DFT results

At the r²SCAN level, Be3 Ni1 O1 in #115 shows an energy above competing phases of 67 meV/atom, a cohesive energy of 5.11 eV/atom and a states at Fermi level of 0.19 per eV per atom. At the r²SCAN level, Cu1 Ga1 O1 in #12 shows an energy above competing phases of 46 meV/atom. At the r2SCAN+rVV10 level, Al1 H1 Li1 O1 in #8 shows an energy above competing phases of 56 meV/atom. At the r2SCAN+rVV10 level, La2FeS4 in P21/c shows an energy above competing phases of 62 meV/atom. At the r²SCAN level, C1 Cr2 N1 in #194 shows an energy above competing phases of 166 meV/atom and a states at Fermi level of 0.59 per eV per atom. At the r2SCAN+rVV10 level, Y2SbO5 in P-1 shows an energy above competing phases of 72 meV/atom. At the r2SCAN+rVV10 level, Y3BiO6 in P1 shows an energy above competing phases of 31 meV/atom. At the r²SCAN level, Ga1 S3 Sr1 in #5 shows an energy above competing phases of 35 meV/atom. At the r²SCAN level, Al1 Cu1 Mo2 N4 in #166 shows an energy above competing phases of 70 meV/atom. According to r2SCAN+rVV10, I1 S1 V1 in #12 has an energy above competing phases of 27 meV/atom. At the r²SCAN level, Mn5Pd4Ga3 in P4/mmm shows an energy above competing phases of 52 meV/atom. At the r²SCAN level, As4 Ba3 Hg2 Mn4 in #139 (remark: with spin-orbit coupling) shows an energy above competing phases of 46 meV/atom. According to r2SCAN+rVV10, Fe1 La2 Rh1 Te6 in #11 has an energy above competing phases of 81 meV/atom and a states at Fermi level of 0.33 per eV per atom. At the r²SCAN level, C1 W9 in #1 shows an energy above competing phases of 64 meV/atom. At the r²SCAN level, Ca1 Co1 In1 Si1 V4 in #51 shows an energy above competing phases of 46 meV/atom, a cohesive energy of 4.46 eV/atom and a states at Fermi level of 0.74 per eV per atom. At the r2SCAN+rVV10 level, C21 N1 in #2 shows an energy above competing phases of 44 meV/atom, a cohesive energy of 7.53 eV/atom and a states at Fermi level of 0.06 per eV per atom. At the r2SCAN+U+rVV10 level, Co1 Ni1 O5 Sn1 in #14 shows an energy above competing phases of 65 meV/atom. At the r²SCAN level, Si3 V2 Zn1 in #5 shows an energy above competing phases of 60 meV/atom. According to r²SCAN, Al1 Mo3 O6 in #148 has an energy above competing phases of 52 meV/atom and a states at Fermi level of 0.04 per eV per atom. At the r²SCAN level, Mg4 Na4 Pb3 in #12 shows an energy above competing phases of 26 meV/atom and a states at Fermi level of 0.05 per eV per atom. According to r2SCAN+U, Co1 O2 Zn1 in #156 has an energy above competing phases of 3 meV/atom. According to r²SCAN, Cu2 In1 La1 O5 in #1 has an energy above competing phases of 52 meV/atom. At the r²SCAN level, Rh1 Ta1 Zn1 in #129 shows an energy above competing phases of 9 meV/atom and a states at Fermi level of 0.44 per eV per atom. At the HSE level, TiB4O8 in Pnma shows an energy above competing phases of 82 meV/atom. According to r²SCAN, KAl2SbO6 in P1 has an energy above competing phases of 34 meV/atom and a cohesive energy of 5.28 eV/atom. At the r2SCAN+rVV10 level, SrMn2P2 in P-3m1 shows an energy above competing phases of 24 meV/atom. At the r2SCAN+U level, CuNiHfO4 in Pc shows an energy above competing phases of 63 meV/atom. According to r2SCAN+rVV10, TaNb3V2Se16S2 in Pm has an energy above competing phases of 30 meV/atom and a states at Fermi level of 0.14 per eV per atom. According to r2SCAN+rVV10, La2 N1 P1 Se4 in #4 has an energy above competing phases of 102 meV/atom and a cohesive energy of 4.97 eV/atom. At the r²SCAN level, Sr4TaP in P-3m1 shows an energy above competing phases of 73 meV/atom and a states at Fermi level of 0.58 per eV per atom. At the r2SCAN+U+rVV10 level, InCrBr7 in P-1 shows an energy above competing phases of 11 meV/atom. According to r2SCAN+rVV10, C4 I5 K4 Pt2 Rb5 in #12 has an energy above competing phases of 35 meV/atom.